Calculated properties

Crystal; Space group; System; experimental value; Method; Remark; Theoretical lowest direct bandgap [eV]
ordered W0.75Mo0.25S1.5Te0.5; Pm; +1.5% biaxial strain parallel to (001); -; PBE0@PBE; -; 2.504
In6Se5S; -; two-dimensional structure; -; HSE06@PBE; -; 2.531
Cu2ZnSnSe4; I-42m; at 6 GPa; Cu2ZnSnSe4 (kesterite, I-4) at ambient pressure: band gap 1.0 eV (approximate value); PBE0; -; 1.468
ordered Hf0.5Zr0.5S2; P-3m1; pressurized to 2 GPa; -; PBE0@PBE; -; 3.050
tetragonal PbTiO3; -; -; -; PBEsol; doubtful; 2.179
ordered In0.75Ga0.25Te0.25Se0.75; Cm; -; -; HSE06@PBE; -; 0.877
InAl2Sb3; P3m1; +1.5% uniaxial deformation along [1-100]; -; AM05; -; 0.317
YScGa2N4; I-4; -; -; r2SCAN; -; 3.157